Calculations on hydroxylated α-Al2O3(0001) (15.3 bridging OH per nm²) with adsorbed SiH2Cl2 (coverage 0.73 per nm², intact) with RPBE-D3//r2SCAN+rVV10 (remark: not checked against measurements; a bond of the surface opens) yield an adsorption energy (negative if bound) of -0.51 eV.
With ωB97M-V//r2SCAN+rVV10, we obtain for SF4 adsorbed on amorphous HfO2 with 6.7 OH per nm² (coverage 0.84 per nm², intact) (remark: not checked against measurements; one small patch, and a learned potential made the glass) an adsorption energy (negative if bound) of -0.98 eV.
With rev-vdW-DF2//r2SCAN+rVV10, we obtain for single O atom adsorbed on an a-SiO2 slab bearing 4.1 OH per square nanometre (coverage 0.69 per nm²) (remark: the same calculation in r2SCAN+rVV10 missed its lab check; distant slab atoms move, so it may depend on the cell's size; one small patch, and a learned potential made the glass; the surface is metastable, as it has a lower form; a bond of the surface opens) an adsorption energy (negative if bound) of -2.23 eV and an adsorption energy (against half a free O2 molecule) of 0.85 eV.
With RPBE-D3//r2SCAN+rVV10, we obtain for HNEtMe adsorbed on Si(100)-(2×1), with one OH and one H on each dimer, and every OH on the same side of the row (coverage 0.85 per nm², intact) (remark: not checked against measurements) an adsorption energy (negative if bound) of -0.85 eV.